Computed values

Q: What does HSE06 ΔSCF give for a Si atom (bonded to 4 O at 1.60 to 1.62 Å; 3.9 Å into the amorphous SiO2 from the interface) in a stack of SiO2 on Si(110) (remark: atoms' shifts narrowly missed their lab check; one small model of the interface; the frozen core made Si's shifts 12% too large in test molecules; includes this model's interface dipole)?
A: The core-level Si 2p binding-energy shift (relative to the mean line inside the Si) is 3.73 eV.